DFT results

* K2NbCl2Br4 in C2/m, (001) surface plane, slab thickness = 17.7 Å: PET-OMAD-S (machine-learned potential) γ_surf 0.1 J m⁻²
* IrSnSe in P21/c, (010) surface plane, slab thickness = 9.5 Å: DFT-LDA work function 4.7 eV
* PtAgO2 in P2/m, Pd substituting for Ag (site 2 of 2), 1/6 substitution: DFT (PBEsol) (remark: doubtful: it relaxed to a cell whose proportions differ from the given one's by over 8%) energy of substitution 0.7 eV
* La2Ir4Sn3Ge in P-4m2, neutral H in an interstitial position, 30-atom cell, μi = μi(pure element): optB88-vdW (remark: doubtful: it includes the strain energy of another functional's geometry) E_f 0.0 eV
* Pd3In in P63/mmc, (0001) surface plane, slab thickness = 15.9 Å: r2SCAN meta-GGA calculated bandgap energy 0.0 eV
* TaNb3W5 in Imm2: r2SCAN meta-GGA E_f -0.1 eV/atom
* HfCo4Ga3 in P4/mmm: TM cell volume per atom 12 Å³/atom
* KNa2CrO4 in I-42m, (100) surface plane, slab thickness = 5.7 Å: HSE06 hybrid DFT ionization potential (IP) 5.2 eV
* SrMgTiPt2 in I-4m2, (100) surface plane, slab thickness = 6.4 Å: r2SCAN meta-GGA electronic DOS in a window of about ±0.2 eV centered on the Fermi energy 0.704 states/eV per atom
* CuGePSe in R3m, neutral Se-on-Cu antisite, 28-atom cell: N12 electronic DOS in a window of about ±0.4 eV centered on the Fermi energy 0.319 states/eV per atom
* CuC4N2H4Cl2 in C2/m, two-dimensional structure, 1 monolayer: rVV10 ionization potential (IP) 5.7 eV
* Pd2NiAu in R-3m, (10-10) surface plane, slab thickness = 4.8 Å: HISS calculated bandgap energy 0.0 eV
* Cu6MnO8 in I4/mmm, Al substituting for Cu, 1/12 substitution: r²SCAN+rVV10 electronic DOS in a window of about ±0.4 eV centered on the Fermi energy 0.219 states/eV per atom
* Mg2PdGa3 in P63/mmc, (10-10) surface plane, slab thickness = 9.0 Å: r2SCAN meta-GGA electronic DOS in a window of about ±0.2 eV centered on the Fermi energy 0.345 states/eV per atom
* Mg2Pt in I4/mcm: HSE06 hybrid DFT calculated bandgap energy 0.0 eV
* GdPdCd in P-62m: HSE06 hybrid DFT electronic DOS in a window of about ±0.4 eV centered on the Fermi energy 0.549 states/eV per atom, DOS spin polarization near EF 13.69 %, largest atomic spin magnetic moment 7.223 Bohr magnetons
* SrCa3Mg4 in P4/mmm: optB88-vdW (remark: doubtful: it includes the strain energy of another functional's geometry) E_f -0.1 eV/atom
* BaPdP in P213, neutral vacant P site, 24-atom cell, μi = μi(pure element): r2SCAN meta-GGA E_f 2.9 eV
* K2Li2PbO4 in C2/m, neutral Li interstitial, calculated in a cell of 27 atoms: HSE06 hybrid DFT calculated energy gap between occupied and unoccupied states 0.000 eV
* Tc2PdPtO8 in P-1: r2SCAN meta-GGA cell volume per atom 11 Å³/atom
* Cs2AsTe3 in P21/c, neutral vacant Cs site (7-fold site), 24-atom cell, μi = μi(pure element): HSE06 hybrid DFT (remark: doubtful: it includes the strain energy of another functional's geometry) E_f 3.0 eV
* Mg2YAu2 in I4/mmm, Cu substituting for Au, 1/10 substitution: r2SCAN meta-GGA energy of substitution 1.3 eV
* AsSe2 in C2/m, two-dimensional structure, 1 monolayer: HSE06+D3 average nearest-neighbor distance 2.355 angstrom, separation of the outermost nuclei along the surface normal 3.053 angstrom, lattice parameter a 3.844 angstrom, unit-cell edge length b 14.99 angstrom
* Ba6O5F in C2/m, Se substituting for O (site 2 of 3), 1/15 substitution: r2SCAN meta-GGA lattice parameter a 6.897 angstrom, unit-cell edge length b 11.88 angstrom, lattice parameter c 6.857 angstrom, ⟨dNN⟩ (dopant site, 6-fold coordination) 3.032 angstrom, relative variation of the volume per atom 3.964 %
* BaPbHf2O6 in Imm2: DSH calculated bandgap energy 5.6 eV
* VAl2Cl8 in C2/c, neutral vacant Al site, 44-atom cell, μi = μi(pure element): r²SCAN+D3(BJ) E_f 4.6 eV
* SrAu2SnSe4 in I222: HSE06 hybrid DFT calculated bandgap energy 1.6 eV
* PdAg4Zn5 in P4/mmm: DFT (PBEsol) cell volume per atom 15 Å³/atom
* BaMo2F8 in Immm, (010) surface, 12.5 Å film: DFT (PBEsol) (remark: not the ground state) γ_surf 0.1 J m⁻²
* MoAl4 in P1, Si substituting for Al (site 2 of 7), 1/24 substitution: r2SCAN meta-GGA energy of substitution 0.1 eV
* Cd2OS in Pnma: HSE06 hybrid DFT calculated maximum bandgap in the neighbourhood of the Fermi energy 1.151 eV, calculated energy gap between occupied and unoccupied states 1.151 eV
* Mn3Au4 in I4/mmm, (110) surface plane, slab thickness = 7.0 Å: r2SCAN meta-GGA (remark: not the ground state) electronic DOS in a window of about ±0.2 eV centered on the Fermi energy 0.444 states/eV per atom, DOS spin polarization near EF -18.28 %, largest atomic spin magnetic moment 4.418 Bohr magnetons